Sr2SH2 [P-3m1, no. 164] by DFT-HSE06 → volume 21.1 Å3/atom
TiNiCuAl [F-43m, no. 216] by vdW-DF-C09 → B_0 174 GPa
SnSi3O8 [Immm] by DFT-PBEsol (remark: doubtful: two programs disagree under PBEsol) → static ε_r 38.1
RbClF2 [R-3m, no. 166], at the lattice parameters of CsClF2 by DFT-r2SCAN (remark: without LO-TO splitting) → highest Γ-point phonon frequency 443 cm-1